Simulation summary

Calculations on a (0 1 0)-oriented Sc2Ru3Al surface [Cmmm, No. 65] (19.7 Å film) with DFT (PBEsol) yield an electron work function of 4.2 eV. With rVV10, we obtain for a two-dimensional (2D) nanosheet of TaPtSe3Te [Cm, No. 8] (3 layers) (remark: doubtful) an electron work function of 4.5 eV. Calculations on In_Nb in ilmenite-type LiNbO3 (1 in 8) with r²SCAN+D3(BJ)-ATM yield a cell spin magnetic moment of 2 μ_B and a largest local spin magnetic moment μ_spin of 0.479 μ_B. Calculations on Ti2RuAu [P4/mmm, No. 123] with DFT (PBEsol) yield a cell volume per atom of 15 Å3/atom. Calculations on a (0 1 0)-oriented FePd3Cu surface [Cmcm, No. 63] (8.9 Å film) with HSE06 hybrid DFT yield a magnetization M of 0.9 μ_B/atom. With r2SCAN meta-GGA, we obtain for Pt_Fe in L21 FeCo2Ga (1 in 8) a density of states within about 0.4 eV of the Fermi energy of 0.472 states/eV per atom, a spin polarisation of the electronic states near the Fermi level of -23.24 %, a cell spin magnetic moment of 39.04 μ_B and a largest local spin magnetic moment μ_spin of 2.908 μ_B. With r2SCAN meta-GGA, we obtain for BaMg2AuSi [I4mm, No. 107] an a of 4.575 Å and a lattice parameter c of 11.71 Å. Calculations on a (0 1 0)-oriented Cu2ZnSiS3Te surface [Cm, No. 8] (3.8 Å film) with PET-OMAD-S+D3(BJ) (machine-learned potential) yield a surface formation energy of 0.8 J m⁻². Calculations on a (1 0 0)-oriented CsLi2Sb surface [Pmmn, No. 59] (4.8 Å film) with PET-MAD-S 1.6 (machine-learned potential) yield a surface formation energy of 0.4 J m⁻². Calculations on neutral Vac_Ni (next to 7 Cu, 1 Ni and 4 Pt) in Pt4Ni3Cu9 [Amm2, No. 38] (32-atom cell) with DFT (PBEsol) yield a density of states within about 0.4 eV of the Fermi energy of 0.938 states/eV per atom, a cell spin magnetic moment of 0.000 μ_B and a largest local spin magnetic moment μ_spin of 0.000 μ_B. With r²SCAN+rVV10, we obtain for Fe8Pt6CoPd [P-1, No. 2] (remark: doubtful: it includes the strain energy of another functional's geometry) a formation enthalpy of -0.3 eV/atom. With r2SCAN meta-GGA, we obtain for ordered Zr0.5Ti0.5Se2 [P2/m, No. 10] a density of states within about 0.4 eV of the Fermi energy of 0.176 states/eV per atom. Calculations on rutile VO2 with rMS-RPBEl yield a magnetization M of 0.3 μ_B/atom. Calculations on PdRhSe3 [R-3, No. 148] with PET-OMAD-S (machine-learned potential) yield a B_0 of 114 GPa. With r2SCAN meta-GGA, we obtain for a (10-10)-oriented Hf6Sb2As surface [P-62m, No. 189] (19.4 Å film) an average distance from each atom to its closest neighbor of 2.793 Å, a slab thickness d between the centres of the outermost atoms of 17.60 Å and a minimum distance between any two atoms of 2.667 Å. With DFT (PBEsol), we obtain for Fe6Ga2Al [C2/m, No. 12] a formation enthalpy of -0.1 eV/atom.